crystal, case, functional, remark, A_iso(¹⁷O) [MHz], principal ¹⁷O hyperfine coupling constant of smallest magnitude [MHz], ¹⁷O hyperfine tensor eigenvalue of second-largest magnitude [MHz], largest-magnitude principal component of the oxygen-17 hyperfine interaction [MHz]
amorphous InGaZnO₄ cooled from the melt at 270 K/ps, "O atom (neighbours Zn at 1.87 Å (which has 4 O), Zn at 1.93 Å (4 O), In at 2.09 Å (6 O); 2.57 Å from the defect) at interstitial H (charge 0; as H on metal; nearest metals Zn at 1.7 Å, Zn at 1.9 Å, In at 2.7 Å, Ga at 2.9 Å and Ga at 3.1 Å)", HSE06 on r2SCAN geometries, a learned potential made the glass; the structure isn't a minimum in HSE06; this form is never the stable one in HSE06, -14.3, 5.9, 6.1, -55.0